1. Ta₂NbAsP₂ (space group Amm2): HSE12s electronic DOS in a window of about ±0.2 eV centered on the Fermi energy 0.136 states/eV per atom
2. SrAgIn₂Sn (space group I4mm): HSE electronic DOS in a window of about ±0.2 eV centered on the Fermi energy 0.198 states/eV per atom
3. YAu2AgGa2 (space group P-3m1): r2SCAN+D3(BJ)+SOC electronic DOS in a window of about ±0.2 eV centered on the Fermi energy 0.422 states/eV per atom
4. Zr₄AlC₂As (space group P6̄m2), at the lattice parameters of Zr₄SnC₂As: HSE03 electronic DOS in a window of about ±0.2 eV centered on the Fermi energy 0.405 states/eV per atom
5. CsRbAuF6 (space group Cm), +3% biaxial strain in the (010) plane: OFR2 (remark: doubtful: the average over energy may be far from the value at the Fermi level itself, and can even change the other way) electronic DOS in a window of about ±0.2 eV centered on the Fermi energy 0.599 states/eV per atom
6. LuAuGe (space group P6₃mc), +2% uniaxial deformation along [11̄00]: HSE electronic DOS in a window of about ±0.2 eV centered on the Fermi energy 0.095 states/eV per atom
7. La₇In (space group Fm3̄m), +4.5% uniaxial deformation along [110]: r²SCAN electronic DOS in a window of about ±0.2 eV centered on the Fermi energy 1.345 states/eV per atom, strain-induced change in total energy 5.858 meV atom⁻¹, uniaxial tensile stress (negative in compression) 1.292 GPa
8. Ga₂AlAsN₂ (space group P3m1): AM05 electronic DOS in a window of about ±0.2 eV centered on the Fermi energy 0.153 states/eV per atom
9. Rh₂ZnGe (space group P4/mmm): r2SCAN+D3(BJ) electronic DOS in a window of about ±0.2 eV centered on the Fermi energy 0.356 states/eV per atom, ⟨vF⟩ 4.839 10⁵ m/s
10. Ta₃Sb (space group Pm3̄m): rev-vdW-DF2 (remark: doubtful) electronic DOS in a window of about ±0.2 eV centered on the Fermi energy 0.304 states/eV per atom, ⟨vF⟩ 3.673 10⁵ m/s
11. ordered Ti₀.₅Hf₀.₅Si (space group Pmc2₁), at the lattice parameters of TiNbSi₂: HSE electronic DOS in a window of about ±0.2 eV centered on the Fermi energy 0.176 states/eV per atom
12. Mg₂BiN (space group R3̄m): DFT-LDA electronic DOS in a window of about ±0.2 eV centered on the Fermi energy 0.123 states/eV per atom
13. Zr₂PtPd (space group Cmmm), at the lattice parameters of Ti₂PtPd: GGA-PBEsol electronic DOS in a window of about ±0.2 eV centered on the Fermi energy 0.718 states/eV per atom, ⟨vF⟩ 6.062 10⁵ m/s, polarization-averaged intraband plasma energy 7.527 eV, direction-averaged ρλ 6.004 10⁻¹⁶ Ω m²
14. BaInGa₃ (space group I4̄m2): HSE electronic DOS in a window of about ±0.2 eV centered on the Fermi energy 0.211 states/eV per atom
15. TaCo₂B₂ (space group I4/mmm): r²SCAN electronic DOS in a window of about ±0.2 eV centered on the Fermi energy 0.496 states/eV per atom
16. ScPd2Zn3 (space group P4mm): r²SCAN electronic DOS in a window of about ±0.2 eV centered on the Fermi energy 0.384 states/eV per atom
17. HfTiSi (space group P6̄2m): mBEEF electronic DOS in a window of about ±0.2 eV centered on the Fermi energy 0.521 states/eV per atom
18. Zr3S4Te2 (space group P3m1), -2% biaxial strain in the (0001) plane: rVV10 electronic DOS in a window of about ±0.2 eV centered on the Fermi energy 0.303 states/eV per atom, strain-induced change in total energy 8.150 meV atom⁻¹, mean in-plane normal stress in the tension-positive convention -2.342 GPa
19. Mn₄Al₃Si (space group P4/mmm), (001) biaxial strain, ε = +1.5%: GGA-PBEsol electronic DOS in a window of about ±0.2 eV centered on the Fermi energy 0.838 states/eV per atom, spin polarisation near the Fermi level -73.72 %, largest local magnetic moment (spin contribution) 1.964 Bohr magnetons, strain-induced change in total energy 1.795 meV atom⁻¹, mean in-plane normal stress in the tension-positive convention 1.657 GPa
20. Ti₃Mo₃Sb₂ (space group R32): GGA-PBEsol electronic DOS in a window of about ±0.2 eV centered on the Fermi energy 0.625 states/eV per atom, Hill-averaged shear modulus GH 91.68 GPa, VRH-averaged elastic modulus E 236.6 GPa, c11 307.6 GPa, c12 129.7 GPa, c13 130.4 GPa
21. Nb₂W₅ (space group R3̄m), (0001) biaxial strain, ε = +0.5%: HSE electronic DOS in a window of about ±0.2 eV centered on the Fermi energy 0.354 states/eV per atom, strain-induced change in total energy 1.235 meV atom⁻¹
22. PdAuZn (space group I4mm): GGA-PBEsol electronic DOS in a window of about ±0.2 eV centered on the Fermi energy 0.287 states/eV per atom, ⟨vF⟩ 9.093 10⁵ m/s, Hill-averaged shear modulus GH 32.99 GPa, VRH-averaged elastic modulus E 92.80 GPa, c11 202.3 GPa, c12 137.1 GPa
23. Lu₄NO₃ (space group Pm3̄m): HSE electronic DOS in a window of about ±0.2 eV centered on the Fermi energy 0.228 states/eV per atom, Hill-averaged shear modulus GH 105.2 GPa, VRH-averaged elastic modulus E 260.7 GPa, c11 362.1 GPa, c12 68.36 GPa, c44 84.00 GPa
24. InNbCu₄ (space group F4̄3m): WC electronic DOS in a window of about ±0.2 eV centered on the Fermi energy 0.713 states/eV per atom, spin polarisation near the Fermi level 52.71 %, largest local magnetic moment (spin contribution) 1.009 Bohr magnetons
25. Ti₂NiPd (space group P4mm): SCAN electronic DOS in a window of about ±0.2 eV centered on the Fermi energy 1.138 states/eV per atom, ⟨vF⟩ 2.161 10⁵ m/s
26. Sn₂TaSe₄Te₂ (space group P3m1): r2SCAN+D3(BJ) electronic DOS in a window of about ±0.2 eV centered on the Fermi energy 0.364 states/eV per atom
27. BaAuInGe₂ (space group I4mm), at the lattice parameters of BaAuAlGe₂: r2SCAN+SOC electronic DOS in a window of about ±0.2 eV centered on the Fermi energy 0.318 states/eV per atom
28. CuNi₂Co₃ (space group P4/mmm): r2SCAN+rVV10 electronic DOS in a window of about ±0.2 eV centered on the Fermi energy 0.573 states/eV per atom, spin polarisation near the Fermi level -56.52 %, largest local magnetic moment (spin contribution) 1.988 Bohr magnetons
29. La₃AlO (space group P4/mmm): HSE electronic DOS in a window of about ±0.2 eV centered on the Fermi energy 0.621 states/eV per atom
30. α-titanium: HSE electronic DOS in a window of about ±0.2 eV centered on the Fermi energy 0.550 states/eV per atom, ⟨vF⟩ 4.306 10⁵ m/s
31. Fe3Co4Ga (space group P4/mmm): GGA-PBEsol electronic DOS in a window of about ±0.2 eV centered on the Fermi energy 0.546 states/eV per atom, spin polarisation near the Fermi level -35.18 %, largest local magnetic moment (spin contribution) 2.801 Bohr magnetons
32. TaNi (space group P4/nmm): AM05 electronic DOS in a window of about ±0.2 eV centered on the Fermi energy 0.541 states/eV per atom, ⟨vF⟩ 4.332 10⁵ m/s